Computed values

amorphous InGaZnO4 (cooled at 270 K/ps), Ga atom (bonded to 5 O; 2.98 Å from the defect) at an O vacancy (charge +2; the missing O was bonded to 1 In and 2 Ga; nearest metals Ga at 2.1 Å, In at 2.2 Å, Ga at 2.4 Å, Zn at 3.0 Å and Ga at 3.0 Å) / LAK on r2SCAN geometries (remark: such values missed their lab check; a learned potential made the glass; includes a lasting rearrangement of the glass) / ⁷¹Ga C_Q 6.5 MHz
amorphous phase of In-Ga-Zn-O with 1:3:2 cation stoichiometry, Ga atom (bonded to 4 O; 4.00 Å from the defect) at an O vacancy holding two H (charge 0; as two H on metals; the missing O was bonded to 2 Ga and 1 Zn; nearest metals Ga at 1.9 Å, Ga at 2.0 Å, Zn at 2.2 Å, Ga at 3.1 Å and Ga at 3.2 Å) / LAK on r2SCAN geometries (remark: such values missed their lab check; a learned potential made the glass) / ⁷¹Ga C_Q -13.3 MHz
amorphous In-Ga-O with In:Ga = 1:1, Ga atom (bonded to 4 O; 3.04 Å from the defect) at interstitial H (charge +1; as a hydroxyl; nearest metals In at 2.6 Å, Ga at 2.8 Å, In at 2.8 Å, Ga at 3.0 Å and Ga at 3.0 Å) / r²SCAN (remark: such values missed their lab check; a learned potential made the glass) / ⁷¹Ga C_Q 18.4 MHz / quadrupolar asymmetry 0.13
amorphous Ga2O3, Ga atom (bonded to 5 O at 1.88 to 2.01 Å) (the highest in coupling of 3 such), defect-free, quenched sample 3 / r²SCAN (remark: such values missed their lab check; a learned potential made the glass) / ⁷¹Ga C_Q 18.8 MHz / quadrupolar asymmetry 0.76
amorphous phase of In-Ga-Zn-O with 3:1:2 cation stoichiometry, Ga atom (bonded to 4 O; 3.68 Å from the defect) at interstitial H (charge -1; as H on metal; nearest metals Zn at 1.6 Å, In at 2.1 Å, Zn at 2.6 Å, Zn at 2.7 Å and Zn at 3.1 Å) / LAK on r2SCAN geometries (remark: such values missed their lab check; a learned potential made the glass; usually not the lowest form at this charge; the sign means little, as η is near 1) / ⁷¹Ga C_Q 13.5 MHz
amorphous In-Ga oxide (In:Ga = 3:1), Ga atom (bonded to 4 O; 3.47 Å from the defect) at an O vacancy (charge 0; the missing O was bonded to 3 In and 1 Ga; nearest metals Ga at 1.5 Å, In at 1.8 Å, In at 2.4 Å, In at 3.3 Å and Ga at 3.3 Å) / LAK on r2SCAN geometries (remark: such values missed their lab check; a learned potential made the glass) / ⁷¹Ga C_Q 20.7 MHz
amorphous phase of In-Ga-Zn-O with 2:1:1 cation stoichiometry, Ga atom (bonded to 4 O; 3.74 Å from the defect) at interstitial H (charge -1; as H on metal; nearest metals Zn at 1.6 Å, In at 1.8 Å, In at 3.2 Å, In at 3.4 Å and Ga at 3.5 Å) / LAK on r2SCAN geometries (remark: such values missed their lab check; a learned potential made the glass; usually not the lowest form at this charge; includes a lasting rearrangement of the glass) / ⁷¹Ga C_Q -15.6 MHz
amorphous phase of In-Ga-Zn-O with 2:1:2 cation stoichiometry, Ga atom (bonded to 4 O at 1.83 to 1.85 Å), defect-free, quenched sample 3 / r²SCAN (remark: such values missed their lab check; a learned potential made the glass) / ⁷¹Ga C_Q -11.2 MHz / quadrupolar asymmetry 0.84
amorphous Ga-Zn-O with Ga:Zn = 5:1, Ga atom (bonded to 4 O at 1.82 to 1.86 Å) (the lower in coupling of 2 such), defect-free, quenched sample 2 / r²SCAN (remark: such values missed their lab check; a learned potential made the glass; the sign means little, as η is near 1) / ⁷¹Ga C_Q -13.8 MHz / quadrupolar asymmetry 0.91
amorphous phase of In-Ga-Zn-O with 1:4:1 cation stoichiometry, Ga atom (bonded to 4 O; 3.14 Å from the defect) at interstitial H (charge -1; as H on metal; nearest metals Ga at 1.6 Å, Ga at 1.7 Å, Ga at 2.9 Å, Ga at 3.1 Å and Ga at 3.2 Å) / r²SCAN (remark: such values missed their lab check; a learned potential made the glass; usually not the lowest form at this charge; the sign means little, as η is near 1) / ⁷¹Ga C_Q -14.3 MHz / quadrupolar asymmetry 0.97
amorphous phase of In-Ga-Zn-O with 4:2:3 cation stoichiometry, Ga atom (neighbours O at 1.87, 1.89, 1.93 and 1.94 Å; H at 1.81 Å; nearest metal In at 3.02 Å; 1.81 Å from the defect) at interstitial H (charge -1; as H on metal; nearest metals Ga at 1.8 Å, In at 1.8 Å, Zn at 2.5 Å, In at 2.8 Å and Ga at 2.8 Å) / r²SCAN (remark: such values missed their lab check; a learned potential made the glass; usually not the lowest form at this charge) / ⁷¹Ga C_Q -12.1 MHz / quadrupolar asymmetry 0.39
amorphous In-Ga oxide (In:Ga = 1:2), Ga atom (bonded to 5 O; 3.94 Å from the defect) at an O vacancy holding one H (charge -1; as H on metal; the missing O was bonded to 1 In and 3 Ga; nearest metals In at 2.0 Å, Ga at 2.1 Å, Ga at 2.2 Å, Ga at 2.4 Å and Ga at 3.2 Å) / r²SCAN (remark: such values missed their lab check; a learned potential made the glass; metals trap two of the electrons, and in HSE06 such forms are almost never as stable as charge +1) / ⁷¹Ga C_Q 18.6 MHz / quadrupolar asymmetry 0.75
amorphous In-Ga-Zn oxide (In:Ga:Zn = 3:2:1), Ga atom (neighbours O at 1.83, 1.85, 1.86 and 1.92 Å; nearest metal Zn at 2.79 Å; 2.92 Å from the defect) at interstitial H (charge +1; as a hydroxyl; nearest metals In at 2.5 Å, In at 2.7 Å, In at 2.7 Å, In at 2.9 Å and Ga at 2.9 Å) / HSE06 on r2SCAN geometries (remark: such values missed their lab check; a learned potential made the glass; the sign means little, as η is near 1) / ⁷¹Ga C_Q -16.5 MHz / quadrupolar asymmetry 0.91
amorphous In-Ga-Zn oxide (In:Ga:Zn = 1:2:1), Ga atom (neighbours O at 1.81, 1.83 and 1.92 Å; H at 1.58 Å; nearest metal Zn at 2.78 Å; 1.58 Å from the defect) at an O vacancy holding two H (charge +2; as one H on metal and a hydroxyl; the missing O was bonded to 1 In, 2 Ga and 1 Zn; nearest metals Ga at 1.7 Å, Ga at 2.2 Å, In at 2.4 Å, Zn at 2.5 Å and Zn at 3.6 Å) / r²SCAN (remark: such values missed their lab check; a learned potential made the glass) / ⁷¹Ga C_Q 23.2 MHz / quadrupolar asymmetry 0.45
amorphous Ga-Zn-O with Ga:Zn = 2:1, Ga atom (bonded to 4 O at 1.83 to 1.92 Å), defect-free, quenched sample 2 / HSE06 on r2SCAN geometries (remark: such values missed their lab check; a learned potential made the glass) / ⁷¹Ga C_Q 34.6 MHz